According to rev-vdW-DF2, Ti(CH3)2 adsorbed on the TiSi2 (131) facet terminated by silicon and titanium (C54 structure, a axis shortest, c axis longest) has a shortest bond from adsorbate Ti to surface Si of 2.48 Å, a shortest bond from adsorbate Ti to surface Ti of 2.85 Å, a shortest bond from adsorbate C to surface Ti of 2.30 Å, a longest Ti-C bond length within the adsorbate of 2.20 Å and a longest C-H bond length within the adsorbate of 1.12 Å.